geikielite (magnesium titanate) (space group R-3), Te replacing Ti, 1 in 8; SevenNet-l3i5 (machine-learned potential); substitution energy 7.44 eV